AuCaLaSi3 (Fmmm, #69), neutral V_Au, Au-rich conditions by DFT-r2SCAN => energy of formation 1.9 eV